Calculations on Al(CH3)Cl* → AlCl* + CH3* on Mo(111) with harmonic transition-state theory on RPBE//rev-vdW-DF2 yield a log10 of the forward rate constant in s⁻¹ (200 °C) of 9.9, a log10 of the forward rate constant in s⁻¹ (300 °C) of 10.5, a log10 of the forward rate constant in s⁻¹ (400 °C) of 11.0 and a log10 of the backward rate constant in s⁻¹ (300 °C, per site at unit coverages) of 10.5.

With harmonic transition-state theory on RPBE//rev-vdW-DF2, we obtain for the reaction Ru(Me-amd)2(CO)* → Ru(Me-amd)2* + CO* on Ru(10-15) (Me-amd: N,N'-dimethylacetamidinate) (remark: an earlier saddle may be higher) a log10 of the forward rate constant in s⁻¹ (200 °C) of 13.0, a log10 of the forward rate constant in s⁻¹ (300 °C) of 13.1, a log10 of the forward rate constant in s⁻¹ (400 °C) of 13.1 and a log10 of the backward rate constant in s⁻¹ (300 °C, per site at unit coverages) of 11.7.